Q: What does rev-vdW-DF2 give for In<sub>2</sub>SeS (P-6m2, no. 187) ((0001) in-plane biaxial strain of -1%)?
A: The m<sub>e</sub>* is 0.10 m₀.

Task: estimate the DFT-PBE result for GaAl<sub>7</sub>N<sub>8</sub> (P3m1, no. 156).
Answer: m<sub>e</sub>* 0.32 m₀

Task: estimate the DFT-PBE result for GaAlN<sub>2</sub> (P3m1, no. 156) (+2.4% (0001) biaxial strain, out-of-plane dimension fixed).
Answer: m<sub>e</sub>* 0.21 m₀

Task: estimate the DFT (r2SCAN) result for Ge<sub>3</sub>Si<sub>5</sub> (Amm2, no. 38).
Answer: m<sub>e</sub>* 0.35 m₀

Task: estimate the DFT-PBE result for K<sub>2</sub>CuAs (Cmcm, no. 63) (under 1.5 GPa).
Answer: m<sub>e</sub>* 0.39 m₀

Q: What does PBE+D3 give for Cd<sub>4</sub>SnGeSi<sub>2</sub>N<sub>8</sub> (P1, no. 1)?
A: The m<sub>e</sub>* is 0.19 m₀.

Q: What does LDA+U give for K<sub>2</sub>ZnC<sub>2</sub>O<sub>6</sub> (R-3m, no. 166)?
A: The m<sub>e</sub>* is 0.78 m₀.

Task: estimate the DFT-PBE result for MgGeN<sub>2</sub> (magnesium germanium nitride) (R-3m, no. 166).
Answer: m<sub>e</sub>* 0.39 m₀

Q: What does PBEsol+D3 give for KRbInLiCl<sub>6</sub> (F-43m, no. 216)?
A: The m<sub>e</sub>* is 0.47 m₀.

Task: estimate the DFT-PBE result for Al<sub>6</sub>N<sub>5</sub>P (Cm, no. 8).
Answer: m<sub>e</sub>* 0.26 m₀

Q: What does DFT-PBEsol give for Al<sub>3</sub>PAs<sub>2</sub> (I-4m2, no. 119) (remark: doubtful)?
A: The m<sub>e</sub>* is 0.32 m₀.

Task: estimate the DFT-PBE result for GeHf<sub>2</sub>N<sub>4</sub> (Pm, no. 6).
Answer: m<sub>e</sub>* 0.41 m₀